Simulation summary

r²SCAN with HSE06 band edges predicts that Si replacing N (SiN) in monoclinic Al7BN8 (Cm) (an ordered alloy, on the 2a site with 1 B + 3 Al neighbours at a mean 1.83 Å) (remark: an unsure finite-size correction; the host's gap may be too narrow; this method missed its lab check) has a transition level (5+/4+) above Ev of 1.96 eV, a transition level (5+/4+) below Ec of 3.12 eV, a transition level (4+/3+) above Ev of 2.22 eV, a transition level (4+/3+) below Ec of 2.86 eV, a transition level (3+/0) above Ev of 2.55 eV and a transition level (3+/0) below Ec of 2.54 eV.
HSE06 + a hydrogenic model with r²SCAN's band mass gives Cd replacing Ga (CdGa) in cubic ordered Ga0.875Al0.125As (F-43m) (an ordered alloy, on the 24g site with 4 As neighbours at a mean 2.46 Å) (remark: spin-orbit coupling matters here, and is left out; not checked against measurements) an acceptor level (0/-) above Ev of 0.04 eV and an acceptor level (0/-) below Ec of 1.45 eV.
HISS gives S replacing O (SO) in beta-gallium(III) oxide (on the O site with 3 Ga neighbours at a mean 1.91 Å, net spin 0 μB at charge +4 and 1 μB at charge +3, in a metastable form at charge +4) (remark: it has rearranged away from the named sites; the same atoms are lower as another defect; one charge is never the lowest (negative U); this method missed its lab check) a transition level (4+/3+) above Ev of 2.51 eV and a transition level (4+/3+) below Ec of 2.88 eV.
HSE06 predicts that Li replacing Ga paired with Mn replacing Ga (LiGa–MnGa) in wurtzite gallium nitride (in its lowest form at each charge) (remark: not checked against measurements) has an acceptor level (0/-) above Ev of 1.27 eV, a shift per unit pressure of the (0/-1) defect level measured from the valence band edge, ET − EV of 10 meV/GPa and a d[EC − ε(0/-1)]/dP of 28 meV/GPa.
HSE06 predicts that Pt replacing Ta (PtTa) in Aurivillius-phase strontium bismuth tantalate (Cmc21) (remark: spin-orbit coupling matters here, and is left out; less sure for a partly filled d or f shell; the host's gap is unsure) has a donor level (+/0) above Ev of 0.70 eV, a donor level (+/0) below Ec of 3.06 eV, an acceptor level (0/-) above Ev of 0.99 eV and an acceptor level (0/-) below Ec of 2.76 eV.
r²SCAN with HSE06 band edges gives substitutional K on the Ti site in tetragonal lead titanium oxide (remark: the host's gap is unsure; the carriers probably lie mostly on the host's atoms) a transition level (-/3-) above Ev of 0.48 eV and a transition level (-/3-) below Ec of 2.58 eV.
r²SCAN with HSE06 band edges gives Se replacing O (SeO) in ordered inverse spinel zinc orthostannate (P4122) (on the 8d site with 3 Zn + 1 Sn neighbours at a mean 2.04 Å) (remark: the host's gap may be too narrow) a double donor level (2+/+) above Ev of 1.06 eV, a double donor level (2+/+) below Ec of 2.21 eV, a donor level (+/0) above Ev of 1.49 eV and a donor level (+/0) below Ec of 1.79 eV.
HSE06 gives H on Te's site in Mg3CdTe4 (P-43m) (an ordered alloy) (remark: spin-orbit coupling matters here, and is left out; the host's gap may be too narrow; this method missed its lab check) a transition level (+/-) above Ev of 1.94 eV and a transition level (+/-) below Ec of 0.82 eV.